First-principles data

Si dangling bond (backed by two Si and one Ge) with B in place of the Si near the interface of HfO2/SiO2 on Si0.75Ge0.25(001) strained to Si, distance into Si₀.₇₅Ge₀.₂₅ from interface 1: 0.5 Å (upper (001) face of Si₀.₇₅Ge₀.₂₅, SiO₂ overlayer) by HSE (remark: one site in one model; this method missed its lab check) -> isotropic B-11 hyperfine coupling of the atom with the most spin (charge state -1) 57.1 MHz
C dangling bond (backed by three Si, a C adatom over a second-layer C) with B in place of the C near the interface of SiO2 on the polar faces of 4H-SiC, 0.4 Å from interface 1 on the amorphous SiO₂ side, Si-face (0001) 4H-SiC/SiO₂ interface by HSE (remark: one site in one model; this method missed its lab check) -> isotropic B-11 hyperfine coupling of the atom with the most spin (charge state -1) 401.1 MHz
near-interface Ge dangling bond (back-bonds to 2 Ge, 1 O) with its Ge replaced by B, HfO₂ on Ge(001), interface 2 (lower Ge(001) face in contact with HfO₂), 0.3 Å into the Ge by HSE (remark: one site in one model; this method missed its lab check) -> isotropic B-11 hyperfine coupling of the atom with the most spin (charge state -2) 185.9 MHz